Calculated properties

amorphous In-Ga-Zn oxide (In:Ga:Zn = 5:1:6), O atom (neighbours Ga at 1.86 Å (which has 4 O), Zn at 1.99 Å (4 O), Zn at 2.00 Å (5 O), In at 2.42 Å (6 O); 2.08 Å from the defect) at an O vacancy (charge +2; the missing O was bonded to 2 In and 2 Zn; nearest metals Zn at 2.3 Å, In at 2.4 Å, Zn at 2.5 Å, In at 2.6 Å and Zn at 3.0 Å); r2SCAN with a full core hole (remark: such values missed their lab check; a learned potential made the glass); E_onset(with defect) − E_onset(without defect) for the same atom's O K-edge absorption: 0.06 eV; shift of the intensity-weighted mean energy of the O K-edge absorption vs. the same atom with the defect absent: 0.17 eV
amorphous In-Ga-Zn-O (In:Ga:Zn = 2:1:1), O atom (of a hydroxyl; neighbours Ga at 1.89 Å (which has 4 O), Zn at 2.04 Å (5 O); H at 1.005 Å; 1.0 Å from the defect) at interstitial H (charge +1; as a hydroxyl; nearest metals Zn at 2.3 Å, Ga at 2.4 Å, Zn at 2.9 Å, Zn at 3.0 Å and In at 3.0 Å); LAK with a full core hole on r2SCAN geometries (remark: such values missed their lab check; a learned potential made the glass; the structure isn't a minimum in HSE06); E_onset(with defect) − E_onset(without defect) for the same atom's O K-edge absorption: 1.55 eV; shift of the intensity-weighted mean energy of the O K-edge absorption vs. the same atom with the defect absent: 1.17 eV
low-density a-InGaZnO₄ (ρ = 5.24 g/cm³), O atom (of a hydroxyl; neighbours Zn at 1.95 Å (which has 4 O), Zn at 2.07 Å (4 O), In at 2.35 Å (6 O); H at 0.969 Å; 0.97 Å from the defect) at interstitial H (charge +1; as a hydroxyl; nearest metals Zn at 2.4 Å, Zn at 2.5 Å, In at 2.7 Å, Ga at 3.5 Å and In at 3.6 Å); r2SCAN with half a core hole (remark: such values missed their lab check; a learned potential made the glass); E_onset(with defect) − E_onset(without defect) for the same atom's O K-edge absorption: 2.65 eV; shift of the intensity-weighted mean energy of the O K-edge absorption vs. the same atom with the defect absent: 1.26 eV
amorphous In-Ga-Zn oxide (In:Ga:Zn = 3:1:1), O atom (of a hydroxyl; neighbours In at 2.27 Å (which has 6 O), In at 2.28 Å (6 O), In at 2.62 Å (6 O); H at 0.972 Å; 0.97 Å from the defect) at interstitial H (charge +1; as a hydroxyl; nearest metals In at 2.6 Å, In at 2.6 Å, In at 3.0 Å, Ga at 3.2 Å and In at 3.8 Å); r2SCAN with half a core hole (remark: such values missed their lab check; a learned potential made the glass); E_onset(with defect) − E_onset(without defect) for the same atom's O K-edge absorption: 2.10 eV; shift of the intensity-weighted mean energy of the O K-edge absorption vs. the same atom with the defect absent: 1.28 eV
amorphous In-Ga-Zn-O (In:Ga:Zn = 5:1:3), O atom (neighbours In at 2.09 Å (which has 5 O), In at 2.11 Å (5 O), In at 2.15 Å (5 O); 1.93 Å from the defect) at an O vacancy (charge +2; the missing O was bonded to 4 In; nearest metals In at 2.1 Å, In at 2.4 Å, In at 2.5 Å, In at 2.6 Å and Zn at 3.7 Å); LAK with a full core hole on r2SCAN geometries (remark: such values missed their lab check; a learned potential made the glass); E_onset(with defect) − E_onset(without defect) for the same atom's O K-edge absorption: -0.26 eV; shift of the intensity-weighted mean energy of the O K-edge absorption vs. the same atom with the defect absent: -0.18 eV
amorphous In-Ga-Zn-O (In:Ga:Zn = 1:3:6), O atom (of a hydroxyl; neighbours Zn at 1.97 Å (which has 4 O), In at 2.15 Å (5 O); H at 0.970 Å; 0.97 Å from the defect) at interstitial H (charge +1; as a hydroxyl; nearest metals Zn at 2.5 Å, In at 2.5 Å, Zn at 2.8 Å, In at 2.8 Å and Zn at 2.8 Å); LAK with a full core hole on r2SCAN geometries (remark: such values missed their lab check; a learned potential made the glass); E_onset(with defect) − E_onset(without defect) for the same atom's O K-edge absorption: 1.82 eV; shift of the intensity-weighted mean energy of the O K-edge absorption vs. the same atom with the defect absent: 0.64 eV
amorphous In-Ga-Zn oxide (In:Ga:Zn = 10:1:1), O atom (neighbours Ga at 1.88 Å (which has 4 O), In at 2.09 Å (5 O), In at 2.18 Å (5 O), In at 2.58 Å (6 O); 2.48 Å from the defect) at an O vacancy (charge +2; the missing O was bonded to 3 In; nearest metals In at 2.3 Å, In at 2.3 Å, In at 2.5 Å, In at 3.1 Å and In at 3.2 Å); r2SCAN with a full core hole (remark: such values missed their lab check; a learned potential made the glass); E_onset(with defect) − E_onset(without defect) for the same atom's O K-edge absorption: -0.18 eV; shift of the intensity-weighted mean energy of the O K-edge absorption vs. the same atom with the defect absent: 0.02 eV
amorphous InZnO_x (In/Zn = 1/3), O atom (neighbours Zn at 2.02 Å (which has 4 O), Zn at 2.04 Å (4 O), Zn at 2.05 Å (4 O), In at 2.20 Å (5 O); 2.07 Å from the defect) at an O vacancy (charge +2; the missing O was bonded to 1 In and 3 Zn; nearest metals Zn at 1.9 Å, In at 2.6 Å, Zn at 2.7 Å, Zn at 2.7 Å and Zn at 3.1 Å); r2SCAN with a full core hole (remark: such values missed their lab check; a learned potential made the glass); E_onset(with defect) − E_onset(without defect) for the same atom's O K-edge absorption: 0.52 eV; shift of the intensity-weighted mean energy of the O K-edge absorption vs. the same atom with the defect absent: -0.39 eV
amorphous In-Ga-Zn-O (In:Ga:Zn = 3:1:2), O atom (neighbours Zn at 1.99 Å (which has 4 O), In at 2.14 Å (5 O), In at 2.30 Å (5 O), In at 2.39 Å (4 O); 2.97 Å from the defect) at an O vacancy (charge 0; the missing O was bonded to 3 In and 1 Zn; nearest metals Zn at 1.5 Å, In at 2.0 Å, In at 2.4 Å, In at 2.7 Å and In at 3.4 Å); r2SCAN with half a core hole (remark: such values missed their lab check; a learned potential made the glass; includes a lasting rearrangement of the glass); E_onset(with defect) − E_onset(without defect) for the same atom's O K-edge absorption: -0.27 eV; shift of the intensity-weighted mean energy of the O K-edge absorption vs. the same atom with the defect absent: -0.35 eV
amorphous InZnO_x (In/Zn = 1/1), O atom (neighbours Zn at 1.92 Å (which has 4 O), Zn at 2.02 Å (4 O), In at 2.13 Å (6 O), Zn at 2.45 Å (5 O); 2.28 Å from the defect) at an O vacancy (charge 0; the missing O was bonded to 1 In and 3 Zn; nearest metals In at 1.5 Å, Zn at 1.7 Å, Zn at 2.4 Å, Zn at 2.4 Å and In at 3.4 Å); r2SCAN with half a core hole (remark: such values missed their lab check; a learned potential made the glass); E_onset(with defect) − E_onset(without defect) for the same atom's O K-edge absorption: -0.01 eV; shift of the intensity-weighted mean energy of the O K-edge absorption vs. the same atom with the defect absent: -0.38 eV
amorphous In-Ga-Zn-O (In:Ga:Zn = 1:3:2), O atom (neighbours Ga at 1.82 Å (which has 4 O), Ga at 1.83 Å (4 O), Zn at 2.06 Å (4 O); 3.9 Å from the defect) at an O vacancy (charge 0; the missing O was bonded to 1 In, 1 Ga and 1 Zn; nearest metals Zn at 1.7 Å, In at 2.0 Å, Ga at 2.6 Å, Zn at 3.2 Å and Ga at 3.6 Å); r2SCAN with a full core hole (remark: such values missed their lab check; a learned potential made the glass); E_onset(with defect) − E_onset(without defect) for the same atom's O K-edge absorption: -0.10 eV; shift of the intensity-weighted mean energy of the O K-edge absorption vs. the same atom with the defect absent: 0.15 eV